Computed values

V_O + 2H defect close to the a-HfO2/1L-MoS2 interface, z = 1.1 Å into amorphous HfO2, with z = 0 at interface 1 by HISS (remark: one site in one model; shallow levels aren't counted; the passivant doesn't stay bonded at the defect; the defect moves or rebonds away from this site) => most stable charge state from VBM to CBM of ML MoS2 4 e
an O dangling bond (backed by two Al) with F in place of the O near the interface of amorphous Al2O3 on monolayer MoS2, 2.1 Å into the amorphous Al2O3 from interface 2 by r²SCAN+rVV10 (remark: one site in one model; shallow levels aren't counted) => most stable charge state from VBM to CBM of ML MoS2 0.00 e